First-principles data

Within r2SCAN+rVV10, tin lead silicide (Sn₂Pb₃Si₃) [Cmm2, No. 35] is found to have a DOS near EF (about ±0.2 eV) of 0.124 states/eV per atom.
nickel aluminum phosphide (NiAlP) [F4̄3m, No. 216] was studied in LDA (VWN), where its DOS near EF (about ±0.2 eV) equals 0.189 states/eV per atom and its mean Fermi velocity ⟨vF⟩ equals 4.945 10⁵ m/s.
Sc₄Ru₃In intermetallic [P4/mmm, No. 123] was studied in rMS-RPBEl, where its DOS near EF (about ±0.2 eV) equals 0.544 states/eV per atom.
Rh₂Ni₂Mg₃In intermetallic [Fmmm, No. 69] was studied in DFT (LDA), where its DOS near EF (about ±0.2 eV) equals 0.224 states/eV per atom.
TaPd2 [Immm] (-1.5% uniaxial strain along [001]) was studied in DFT (r2SCAN), where its DOS near EF (about ±0.2 eV) equals 0.560 states/eV per atom, its mean Fermi velocity ⟨vF⟩ equals 5.450 10⁵ m/s, its strain-induced change in total energy equals 2.705 meV per atom and its σ (uniaxial, tension positive) equals -3.872 GPa.
Mg3YZn4 [P4/mmm] was studied in DFT (r2SCAN), where its DOS near EF (about ±0.2 eV) equals 0.399 states/eV per atom.
scandium ruthenium rhodium boride (ScRu₂RhB₂) [Cmmm, No. 65] was studied in MVS, where its DOS near EF (about ±0.2 eV) equals 0.552 states/eV per atom.
Co₂NiAl₃ intermetallic [P4/mmm, No. 123] (constrained to the Co₂PtAl₃ lattice) was studied in DFT (PBEsol), where its DOS near EF (about ±0.2 eV) equals 0.404 states/eV per atom.
Within DFT (r2SCAN), Ag₃InAl₆ intermetallic [P3̄m1, No. 164] (remark: doubtful) is found to have a DOS near EF (about ±0.2 eV) of 0.309 states/eV per atom.
silver aluminum silicide (AgAl₄Si) [P4/mmm, No. 123] was studied in SCAN+rVV10 (remark: doubtful), where its DOS near EF (about ±0.2 eV) equals 0.318 states/eV per atom.
Cu₃SbSe₄ [I4̄2m, No. 121] was studied in PBEsol+D3, where its DOS near EF (about ±0.2 eV) equals 0.308 states/eV per atom.
Within r2SCAN+rVV10, NiTa₇ intermetallic [P4/mmm, No. 123] (constrained to the TiTa₇ lattice) is found to have a DOS near EF (about ±0.2 eV) of 0.749 states/eV per atom.